With r²SCAN+rVV10, we obtain for the reaction BuSH → SBu* + H* (by S-H scission; BuSH = butanethiol) on bare Cu(100) (1.01 nm² cell) a S-H distance at the transition state (a bond that the reaction breaks) of 1.65 Å, a lower bound on the transition state's imaginary frequency of 783 cm-1 and a zero-point correction to the transition-state energy (relative to the separated reactants) of -0.14 eV. With r²SCAN+rVV10, we obtain for the reaction BuSH → SBu* + H* (by S-H scission; BuSH = butanethiol) on bare Ru(0001) (1.01 nm² cell) a S-H distance at the transition state (a bond that the reaction breaks) of 1.40 Å, a lower bound on the transition state's imaginary frequency of 40 cm-1 and a zero-point correction to the transition-state energy (relative to the separated reactants) of -0.03 eV. With r²SCAN+rVV10, we obtain for the reaction MeSH → SMe* + H* (by S-H scission; MeSH = methanethiol) on clean Mo(110) (simulation cell cross-section 1.12 nm²) a S-H distance at the transition state (a bond that the reaction breaks) of 1.42 Å and a lower bound on the transition state's imaginary frequency of 101 cm-1. Calculations on the reaction BuSH → SBu* + H* (by S-H scission; BuSH = butanethiol) on cobalt (0001) with 100% of its fcc hollows filled by adsorbed H (simulation cell cross-section 0.84 nm²) with r²SCAN+rVV10 yield a S-H distance at the transition state (a bond that the reaction breaks) of 1.86 Å, a lower bound on the transition state's imaginary frequency of 457 cm-1 and a zero-point correction to the transition-state energy (relative to the separated reactants) of -0.05 eV.